First-principles data

β-BaZn2As2 (No. 139) / r2SCAN / ΔH_f: -0.81 eV/atom
enargite-type copper selenophosphate, point defect Br_{i} / the study of a defect (r2SCAN, against HSE06's band edges) / defect formation enthalpy at mid-gap E_F under the growth conditions most favourable to the defect: 2.83 eV / formation energy of the interstitial with the Fermi level at midgap, referenced to the pure element: 1.75 eV
cubic antiperovskite manganese copper nitride / r2SCAN / ΔH_f: -0.32 eV/atom
SrNi4As2 (No. 136) / r2SCAN / ΔH_f: -0.44 eV/atom
monoclinic Cu2SiS3 (Cc), (021) surface / r2SCAN (remark: may be polar) / γ_surf: 0.53 J m-2
Ta2NbC2 (C2/c), (10-1) surface / r2SCAN / workfunction: 4.05 eV
ordered MgTe0.75S0.25 (No. 215) / derived from a search for surface states (r2SCAN+rVV10) / semi-local surface gap normalised to the bulk value, E_g,surf/E_g,bulk: 94 %
GdSbI6 (C2) / r2SCAN+rVV10 (remark: the magnetic order is undecided) / net spin moment: 0.88 μB per atom
Ra3Lu4O9 (No. 148) / DD-r2SCANH with spin-orbit coupling / DD-r²SCANH direct–fundamental gap difference E_g,dir − E_g: 0.00 eV
ordered ZnTe0.25Se0.75 (No. 121) / HSE06 / calculated band gap E_g: 2.24 eV
AgCdBr3 (No. 4) / HSE06 / calculated band gap E_g: 3.02 eV
barite (barium sulfate) / r2SCAN / modulus of rigidity: 20 GPa / modulus of elasticity in tension: 54 GPa [observed: shear modulus 23.8 GPa (barite), Young's modulus 57.8 GPa (barite, polycrystal, natural massive barite)]